Calculated properties

According to r2SCAN-D4//ωB97X-D3(BJ), gaseous Zn(nBu) (name: butylzinc) (remark: not checked against measurements) has a vertical ionization energy of 7.05 eV, an adiabatic ionization energy of 6.81 eV, a vertical electron affinity of 0.61 eV, an adiabatic electron affinity of 0.70 eV and an anion vertical detachment energy of 0.78 eV.
At the DFT-r2SCAN level, F-43m SiGe containing 2.2×10²⁰ cm⁻³ of Al_Ge defects (0.926% of Ge sites) (ordered alloy, periodic array of neutral dopants, at the undoped r2SCAN lattice, no spin-orbit coupling) (remark: the same calculation in HSE06 missed its lab check) shows a computed change in the band gap on doping (between the host-like band edges) of -0.021 eV.
At the r2SCAN+rVV10 level, a Fe atom occupying a W lattice site in 2H-WSe2 (remark: this charge state isn't settled) shows a Bader charge of the Fe atom (defect charge 0) of 0.71 e.
At the harmonic transition-state theory on optB88-vdW//rev-vdW-DF2 level, the surface reaction CH2CHCO(ads) + O(ads) → CHCHCO(ads) + OH(ads) on Ru(0001) (remark: the same calculation in rev-vdW-DF2 missed its lab check on barriers) shows a log10 of the forward rate constant in s⁻¹ (200 °C, per site at unit coverages) of -1.8, a log10 of the forward rate constant in s⁻¹ (300 °C, per site at unit coverages) of 0.9, a log10 of the forward rate constant in s⁻¹ (400 °C, per site at unit coverages) of 2.7 and a log10 of the backward rate constant in s⁻¹ (300 °C, per site at unit coverages) of 3.6.
According to RPBE//rev-vdW-DF2, CH2CHCH* → CHCHCH* + H* on Al/Rh-terminated RhAl(110) has an activation barrier from the adsorbed reactant of 0.65 eV.
At the G₀W₀@r2SCAN + r2SCAN relaxation energies level, a substitutional O dopant in diamond (C) (remark: the host's gap may be too narrow; not converged with the cell's size; not checked against measurements) shows a transition level above valence band (+2/+1) of 0.82 eV.
According to ωB97M-V/SMD//B3LYP-D4, H3O⁺-assisted hydrolytic Si–C bond rupture in aqueous medium (Si(OH)3-CH2SiH3 cluster for SiC or SiCO) (6 further explicit waters, etchant at 1 mol/L, direct path with no adduct) (remark: this method missed its lab check; probably too high, as the hydronium must stay beside the bond) has a gas-phase electronic part of the Gibbs energy barrier at 25 °C of 62.0 kJ/mol, a continuum solvation part of the Gibbs energy barrier at 25 °C of 42.8 kJ/mol, a zero-point part of the Gibbs energy barrier at 25 °C of -1.2 kJ/mol, a thermal enthalpy part of the Gibbs energy barrier at 25 °C of -0.2 kJ/mol and an entropic (-TΔS) part of the Gibbs energy barrier at 25 °C of 53.8 kJ/mol.
At the RPBE on rescaled rev-vdW-DF2 geometries level, titanium incorporated substitutionally at one lattice site 2.0 Å into ferromagnetic nickel from its (111) surface (remark: the same calculation in rev-vdW-DF2 missed its lab check on pure metals) shows a substitution energy (Ti taken from solid Ti, Ni returned to ferromagnetic solid Ni) of -1.64 eV and a segregation energy (from the like site 4.0 Å deep, negative if this site is favored) of -0.25 eV.
According to HSE06 (relaxed in HSE06), an interstitial H2O (molecular or as 2 OH) in a-In-Ga-Zn-O with In:Ga:Zn = 4:1:1 (at a site beside a void where it rests at charge 0 as two hydroxyls, with O bonded to In at 2.25 Å, In at 2.28 Å, In at 2.46 Å, and O bonded to In at 2.30 Å, In at 2.36 Å, In at 2.43 Å, In at 2.55 Å, Fermi level at the conduction band minimum, against water vapour) (remark: a learned potential made the glass; not checked against measurements, and a related check on crystals missed; without dispersion; one site in one model) has a formation energy (charge 0) of -1.29 eV.
According to r2SCAN+rVV10, a C atom (bonded to 2 H, C and S) of intact adsorbed EtSH on clean Al(111) surface (coverage 0.91 per nm²) has a bond length C-H of 1.09 Å, a bond length C-C of 1.52 Å, a bond length C-S of 1.84 Å and a height above the adsorbate-free surface's top heavy atom of 3.6 Å.
According to HISS, a missing Si atom near the interface of SiO2 with Si(001) (model 3) (8.8 Å into the Si from interface 2, at a site bonded to 4 Si, Fermi level at the VBM of Si, against Si) (remark: one site in one model; a nearby site is lower; a lower state of another sort isn't counted; the defect moves or rebonds away from this site; the carrier is trapped on other atoms nearby; not checked against measurements) has a formation energy (charge -2) of 6.83 eV.
At the DFT-r2SCAN level, a single F atom inserted into amorphous Ti37Al27C36 (mean over cells, at the highest saddle of the easiest endless path) (remark: a learned potential made the glass) shows a distance from F to the nearest host atom of 1.77 Å and a coordination number of F of 2.
According to r2SCAN on r2SCAN+rVV10 geometries, the reaction Si-CH3 + H2 → Si-H + CH4 of one molecule with one Si-CH3 bond in organosilica glass (SiCOH) with equimolar CH3 and Si (model composition Si22C22O33H66) (lowest found in a search over such bonds) (remark: barely checked against measurements; the glass is a bond-switching model; probably about 0.2 eV too low, to judge by coupled cluster on molecules) has a transition-state energy (relative to the free gas and the empty glass) of 2.86 eV.
At the rev-vdW-DF2//r2SCAN+rVV10 level, the reaction SiHCl(g) → SiHCl* (addition to dangling bonds; the Si atom bridges the two sites) at the two atoms of one dimer (bare Ge and bare Ge) on otherwise Cl-covered Si(001) with a (2×1) reconstruction (2.36 nm² cell) (remark: not checked against measurements) shows a reaction energy (from the separated reactants to the product) of -2.49 eV.
At the scalar-relativistic MP2 level, an isolated pair of neutral Xe and Ir atoms (lowest electronic state found, relative to the separate atoms) (remark: not checked against measurements; lacks spin-orbit coupling, which matters here) shows an interaction energy (2 Å apart) of 2.923 eV, an interaction energy (2.2 Å apart) of 0.586 eV, an interaction energy (2.4 Å apart) of -0.089 eV, an interaction energy (2.6 Å apart) of 0.153 eV and an interaction energy (2.8 Å apart) of -0.036 eV.
At the r2SCAN+rVV10 level, one N2 molecule in amorphous porous organosilicate (SiCOH) with a 2:3 molar ratio of methyl groups to silicon (Si27C18O45H54 structural model) (at one cell's bottleneck, centred 2.82 Å from the nearest atom of the undisturbed glass, closest contact N to H 2.87 Å, at the transition state) (remark: the glass is a bond-switching model; a lower path may be missing; the top is approximate, as no saddle converged) shows a harmonic wavenumber of the guest with the glass held still (highest mode) of 2500 cm-1, a harmonic wavenumber of the guest with the glass held still (2nd highest mode) of 80 cm-1, a harmonic wavenumber of the guest with the glass held still (3rd highest mode) of 60 cm-1 and a harmonic wavenumber of the guest with the glass held still (4th highest mode) of 40 cm-1.